## rock-salt ScS (Fm$\bar{3}$m), (001) slab, film thickness 15.4 Å
PBEsol results
WF: 2.94 eV

## orthorhombic CrB, (001) slab, film thickness 7.3 Å
PBE results
remark: doubtful
WF: 4.60 eV
lab value: CrB (Cmcm): work function = 3.02 eV (extrapolated to 0 K from linear high-temperature dependence)

## Ta5WC6 (Cmmm), (010) surface, 13.4 Å film
PBE results
WF: 3.78 eV

## LaH$_{2}$, (111) slab, approximately 10 Å thick, with Br on the outermost H sites
PBEsol results
WF: 4.26 eV

## AlN (Fm$\bar{3}$m), (110) slab, film thickness 4.3 Å
PBEsol results
WF: 4.43 eV
lab value: AlN (P63mc): work function = 4.7 eV

## body-centered tetragonal Sn (I4/mmm), (100) slab, film thickness 10.9 Å
PBE+SOC results
WF: 3.83 eV
lab value: Sn (I41/amd): work function = 4.4 eV ((100) face)

## PdAg3 (P-6m2), (11-20) surface, 8.5 Å film
PBEsol results
WF: 4.37 eV

## B2 MgRh, (110) slab, film thickness 11.0 Å
rVV10 results
WF: 4.53 eV

## epsilon-Au$_{3}$In, (100) slab, film thickness 9.4 Å
r²SCAN results
WF: 4.85 eV

## WC-type TaN, (11$\bar{2}$0) slab, film thickness 10.2 Å
PBEsol results
WF: 4.50 eV
lab value: TaN (phase not stated): work function = 4.3 eV (film, approximate, gate metal)

## γ′-TiNi$_{3}$, (111) slab, film thickness 4.1 Å
r2SCAN+rVV10 results
WF: 4.80 eV

## 4Hb-TaSe2 (P63/mmc), sheet, 4 layers
PBE+D3(BJ) results
remark: doubtful
WF: 5.41 eV

## FeCo$_{2}$Pt$_{3}$ (P4/mmm), (110) slab, film thickness 3.8 Å
PBEsol results
WF: 5.22 eV

## Ru$_{2}$Ir, (0001) slab, ≈13-Å-thick layer, film plane {111} in the underlying cubic frame, outermost Ru exchanged for Ag
PW91 results
WF: 4.89 eV

## SrNi2Ge2 (I4/mmm), (101) surface, 11.5 Å film
PBE results
WF: 4.46 eV

## Nb, (001) film, about 12 Å thick, with Mo for the outermost Nb
LDA results
remark: doubtful
WF: 4.15 eV

## ZrNi$_{4}$As$_{2}$ (P4$_{2}$/mnm), (001) slab, film thickness 9.3 Å
PBE results
WF: 4.36 eV

## orthorhombic AgF$_{2}$, 2D slab, 4 ML
rev-vdW-DF2 results
WF: 7.08 eV

## ordered Sc$_{0.5}$In$_{0.5}$N, (110) slab, ≈9-Å-thick layer, film plane {100} in the underlying cubic frame, outermost Sc exchanged for Y
vdW-DF2 results
remark: doubtful
WF: 3.39 eV

## TiFeS$_{2}$ (P$\bar{3}$m1), (10$\bar{1}$0) slab, film thickness 11.6 Å
PBE results
WF: 4.61 eV

## PtCu$_{2}$Al$_{2}$, (001) slab, thickness ≈ 13 Å, indexed as {110} in the underlying tetragonal cell
PBE+rVV10L results
WF: 3.88 eV

## Mg3Sn, (0001) film, about 10 Å thick
PBEsol results
WF: 3.69 eV

## ordered Hf$_{0.5}$Ti$_{0.5}$N (P4/mmm), (110) slab, film thickness 8.8 Å
PBE results
WF: 2.28 eV

## GaAlN2 (R-3m), (11-20) surface, 5.8 Å film
PBE results
WF: 4.72 eV